Computed values

According to PBE0-D3(BJ)//ωB97X-D3(BJ), gaseous PtF2⁺ (quartet, cation of: platinum difluoride) (remark: the doublet is spin-contaminated, so the true gap may differ much) has an electronic energy of the doublet relative to the quartet of 0.30 eV. According to PBEsol on HSE06 geometries, interstitial C in monoclinic ZrO2 (space group P21/c) (charge -1, spin 1/2, about C1 symmetry) (remark: this charge is never the stable one) has a sum of C atomic spin populations of 0.50 electrons, a sum of O atomic spin populations of 0.33 electrons and a sum of Zr atomic spin populations of 0.17 electrons. According to HSE06 on r2SCAN geometries, an O atom (bonded to 1 In and 2 Ga at 1.87 to 2.17 Å) in amorphous In-Ga oxide (In:Ga = 2:1) (defect-free, quenched sample 2) (remark: such values missed their lab check; a learned potential made the glass; the sign means little, as η is near 1) has a ¹⁷O quadrupolar coupling constant C_Q of -4.70 MHz. At the r2SCAN level, a Zn atom (bonded to 4 O; 3.94 Å from the defect) at interstitial H (charge -1; as H on metal; nearest metals Zn at 1.6 Å, In at 1.9 Å, Zn at 2.7 Å, Zn at 2.8 Å and Zn at 2.8 Å) in amorphous In-Zn mixed oxide with a molar In-to-Zn ratio of 1:2 (remark: such values missed their lab check; a learned potential made the glass; the structure isn't a minimum in HSE06; usually not the lowest form at this charge) shows a zinc-67 quadrupolar coupling C_Q of 25.7 MHz and a η (EFG) of 0.74. At the r2SCAN+rVV10 level, a 3-atom manganese nucleus on the clean AlN(10-10) surface (lowest heaped or upright form) (remark: the heaped form may be barely stable, or a saddle) shows a min. d(Mn–Mn), intracluster of 2.59 Å, a d_min to surface N of 2.13 Å, a cluster charge by Bader (QTAIM) partitioning of 1.20 e, a sum of the Hirshfeld spin moments of the cluster atoms of 3.8 Bohr magnetons and a cluster/support interaction energy with the isolated cluster kept at its adsorbed geometry (positive for attraction) of 5.61 eV. At the LDA on rescaled PBEsol geometries level, a (501)-oriented NiAl surface (space group #221) (unreconstructed, vicinal to Al-ended (100), second lowest-energy edge termination in PBEsol at midway chemical potentials, whose least coordinated atom is Al with 6 neighbours, with 0.5 more Al atoms per period than the crystal and its terraces would have) (remark: not checked against measurements; may include a rearrangement that the flat terrace's cell can't make) shows an E_surf (chemical potentials midway between the pure elements' limits) of 2.40 J m-2. At the transition-state theory on r2SCAN+rVV10 level, dicarbonyl(cyclopentadienyl)cobalt adsorbed on amorphous SiO2 with a methylated surface, used as a model of SiOCH, having 2.8 Si-CH3 and 1.4 OH per square nanometer (1.45 nm² cell) (remark: not checked against measurements; one patch of a glass that a learned potential made; the slab may have a lower form) shows an Arrhenius desorption activation energy of the intact molecule at 250 °C of 0.63 eV, a log10 of the pre-exponential for desorption of the adsorbed molecule without reaction, in s⁻¹, at 250 °C of 17.6, a log10(k_des/s⁻¹) for molecular desorption at 150 °C of 10.1, a log10(k_des/s⁻¹) for molecular desorption at 250 °C of 11.5, a log10(k_des/s⁻¹) for molecular desorption at 350 °C of 12.5 and a log10(k_des/s⁻¹) for molecular desorption at 450 °C of 13.1. According to HSE06, C14 YOs2 (space group #194) (r2SCAN structure) has a ballistic-limit conductance per cross-sectional area, current crossing the (0001) plane of 0.674 ×10¹⁵ S/m², a ballistic-limit conductance per cross-sectional area, current crossing the (10-10) plane of 0.531 ×10¹⁵ S/m², a ballistic-limit conductance per cross-sectional area, current crossing the (11-20) plane of 0.541 ×10¹⁵ S/m² and a ballistic-limit conductance per cross-sectional area, current crossing the (10-11) plane of 0.611 ×10¹⁵ S/m².